Computed values

- Zr36Ni11N12I in Pmm2: DFT-r2SCAN bulk modulus 161 GPa